V₂Pt₂Se₅Te₃ (space group P3m1) / rVV10+SOC / magnetization M 0.21 μB per atom
PdPt₃Sn₈ (space group Pm-3m) / PBEsol+SOC (remark: doubtful) / density of electronic states g(E) within roughly 0.4 eV on either side of the Fermi level 0.420 states/eV per atom
Al2TeS4 (space group C2/m) / HSE06+D3 / cell volume per atom 24.2 Å^3/atom
Mo2Co (space group I4/mcm), -2.25% uniaxial strain along [110] / DFT (r2SCAN) / density of electronic states g(E) within roughly 0.2 eV on either side of the Fermi level 1.012 states/eV per atom / E_strain 6.136 meV atom⁻¹ / applied uniaxial stress (σ > 0 for tension) -6.488 GPa
Fr₄ZnP₂ (space group R-3m), keeping the Fr₄CdP₂ lattice / TASK / calculated minimum direct energy gap 2.447 eV
BaAs3 (space group C2/m), +2% uniaxial strain along [001] / DFT (r2SCAN) / distance from Ba to its farthest first-shell neighbor 3.798 Å / ⟨ε⊥⟩ -0.450 %
B₄PBiSb₂ (space group Pmm2) / DFT-PBEsol / calculated E_gap 0.00 eV
fcc Ar (space group Fm-3m), at 3 GPa / sX-LDA / average electron effective mass 0.49 mₑ [measured: Ar (solid, Fm-3m) at ambient pressure: electron mass = 0.5 m_e (from Wannier series of Xe impurity, impurity exciton spectra)]